Calculated properties

## unsupported 5-cation-layer (111) slab cleaved from ferroelectric o-ZrO₂ (Pca21), c as the polar axis, uptake of 1 H₂O per surface in a 46 Å² cell
r²SCAN+rVV10 results
remark: not checked against measurements; it may have no barrier to the lower form; only metastable
polar displacement in the film's middle as a share of the bulk's (along the bulk's direction): 67 %
polar displacement of the cations relative to the anions in the film's middle (in-plane magnitude): 0.195 Å
polar displacement of the cations relative to the anions in the film's middle (toward the positive face): 0.063 Å

## a free-standing (101) film of 8 cation layers cut from polar orthorhombic (Pca21) HfO2, polar axis c, with 1 × (OH⁻ added on the positive face and H⁺ added on the negative face) per 36 Å² cell
r²SCAN+rVV10 results
remark: not checked against measurements
polar displacement in the film's middle as a share of the bulk's (along the bulk's direction): 110 %
polar displacement of the cations relative to the anions in the film's middle (in-plane magnitude): 0.217 Å
polar displacement of the cations relative to the anions in the film's middle (toward the positive face): 0.231 Å

## unsupported 12-cation-layer (001) slab cleaved from ferroelectric o-Hf₀.₅Zr₀.₅O₂ (Pca21), polarization along the c axis, alternating Hf/Zr layers, OH⁻ added to the positive side and H⁺ to the negative side, 1 of each per 26 Å² surface cell
r²SCAN+rVV10 results
remark: not checked against measurements
polar displacement in the film's middle as a share of the bulk's (along the bulk's direction): 108 %
polar displacement of the cations relative to the anions in the film's middle (in-plane magnitude): 0.002 Å
polar displacement of the cations relative to the anions in the film's middle (toward the positive face): 0.313 Å

## freestanding (101̄0)-oriented film of wurtzite GaN (P63mc, 6 cation layers thick), 2×1 slab model with a 33 Å² cross section, 5 H₂O added to each of its two faces
r²SCAN+rVV10 results
remark: not checked against measurements
polar displacement in the film's middle as a share of the bulk's (along the bulk's direction): 100 %
polar displacement of the cations relative to the anions in the film's middle (in-plane magnitude): 0.640 Å
polar displacement of the cations relative to the anions in the film's middle (out-of-plane magnitude): 0.000 Å